DFT results

Ta₂RuTe₄ [P1̄] by r2SCAN+rVV10 => main component Vzz of the EFG tensor at Ru -1.62 ×10²¹ V/m², EFG asymmetry parameter η at the Ru site 0.96, unsigned quadrupole coupling constant (QCC) of Ru 18.1 MHz, highest Ru NQR frequency 4.81 MHz
Mg₂TaPd₃Sb₃ [Cc] by r²SCAN => main component Vzz of the EFG tensor at Ta -3.04 ×10²¹ V/m², EFG asymmetry parameter η at the Ta site 0.19, unsigned quadrupole coupling constant (QCC) of Ta 233 MHz, highest Ta NQR frequency 49.8 MHz